Calculated properties

- hexagonal SrIn2Bi2 (P63/mmc): r2SCAN+rVV10 shortest In–In distance 2.80 angstrom, closest In–Bi contact distance 2.96 angstrom, closest Sr–Bi contact distance 3.41 angstrom
- monoclinic HfPoSe4 (P2/m): r2SCAN+rVV10 closest Hf–Se contact distance 2.69 angstrom, closest Po–Se contact distance 2.85 angstrom
- Sc4GeAsSe2 (P2/m): r²SCAN closest Sc–Ge contact distance 2.67 angstrom, closest Sc–As contact distance 2.70 angstrom, closest Sc–Se contact distance 2.78 angstrom
- triclinic PuIrH3 (P-1): r²SCAN closest Ir–H contact distance 1.67 angstrom, closest Pu–H contact distance 2.37 angstrom
- monoclinic La2YScP4 (P2/m): r²SCAN closest Sc–P contact distance 2.79 angstrom, closest Y–P contact distance 2.84 angstrom, closest La–P contact distance 2.95 angstrom
- monoclinic ScZr5Ir6 (C2/m): r²SCAN closest Sc–Ir contact distance 2.74 angstrom, closest Zr–Ir contact distance 2.74 angstrom
- tetragonal Ga2NpCl6 (P42/mnm): r2SCAN+U closest Np–Cl contact distance 2.60 angstrom, closest Ga–Cl contact distance 2.88 angstrom
- orthorhombic Sr3Ni2 (Cmmm): r²SCAN shortest Ni–Ni distance 2.30 angstrom, closest Sr–Ni contact distance 3.00 angstrom